Calculated properties

Calculations on trigonal Ti<sub>2</sub>PoO<sub>6</sub> (P-31m) with r2SCAN+rVV10 yield a magnetic moment per atom of 0.00 Bohr magnetons per atom.

With r2SCAN+rVV10, we obtain for half-Heusler LiMgSb (F-43m) a magnetic moment per atom of 0.00 Bohr magnetons per atom.